{"formula": "ordered Cs0.25Rb0.5Li0.25F", "sg": "No. 44", "xc": "DFT (PBEsol)", "shear modulus (VRH average) [GPa]": 10.72, "Hill Young's modulus E_H [GPa]": 28.59, "Poisson's ratio ν_H in the Hill approximation": 0.333, "polycrystalline longitudinal elastic wave velocity v_l [km/s]": 3.262, "speed of sound (shear waves, polycrystal) [km/s]": 1.631}
{"formula": "NaGeSb", "sg": "No. 160", "xc": "vdW-DF", "shear modulus (VRH average) [GPa]": 13.99, "Hill Young's modulus E_H [GPa]": 35.35, "C11 [GPa]": 55.12, "C12 [GPa]": 12.28, "C13 [GPa]": 15.56, "C33 [GPa]": 32.33}
{"formula": "Ni2Zr2Si", "sg": "No. 71", "xc": "PET-OMat-S (machine-learned potential)", "shear modulus (VRH average) [GPa]": 52.28, "Hill Young's modulus E_H [GPa]": 140.5, "Poisson's ratio ν_H in the Hill approximation": 0.344, "polycrystalline longitudinal elastic wave velocity v_l [km/s]": 5.609, "speed of sound (shear waves, polycrystal) [km/s]": 2.734, "Debye temperature derived from elastic moduli [K]": 366.2}
{"formula": "PtSnO4", "sg": "No. 109", "xc": "SevenNet-l3i5 (machine-learned potential)", "shear modulus (VRH average) [GPa]": 64.59, "Hill Young's modulus E_H [GPa]": 175.2, "C11 [GPa]": 387.7, "C12 [GPa]": 30.21, "C13 [GPa]": 157.6, "C33 [GPa]": 383.9}
{"formula": "Al3Zr2Ge", "sg": "No. 25", "xc": "MACE-MPA-0 (machine-learned potential)", "shear modulus (VRH average) [GPa]": 51.21, "Hill Young's modulus E_H [GPa]": 134.0, "Poisson's ratio ν_H in the Hill approximation": 0.308, "polycrystalline longitudinal elastic wave velocity v_l [km/s]": 5.943, "speed of sound (shear waves, polycrystal) [km/s]": 3.130, "Debye temperature derived from elastic moduli [K]": 399.1}
{"formula": "V3P", "sg": "No. 223", "xc": "DFT (PBEsol)", "shear modulus (VRH average) [GPa]": 136.7, "Hill Young's modulus E_H [GPa]": 342.5, "C11 [GPa]": 422.6, "C12 [GPa]": 135.1, "C44 [GPa]": 132.2, "Poisson's ratio ν_H in the Hill approximation": 0.253}
{"formula": "ZrPd2Sn", "sg": "P63/mmc", "xc": "PET-OMAD-S (machine-learned potential)", "shear modulus (VRH average) [GPa]": 51.50, "Hill Young's modulus E_H [GPa]": 138.2, "C11 [GPa]": 223.4, "C12 [GPa]": 127.2, "C13 [GPa]": 96.67, "C33 [GPa]": 222.0}
{"formula": "ordered Cd0.8Hg0.2Te", "sg": "No. 160", "xc": "PET-MAD-S 1.6 (machine-learned potential)", "shear modulus (VRH average) [GPa]": 8.82, "Hill Young's modulus E_H [GPa]": 24.53, "C11 [GPa]": 53.81, "C12 [GPa]": 31.17, "C13 [GPa]": 26.87, "C33 [GPa]": 57.67}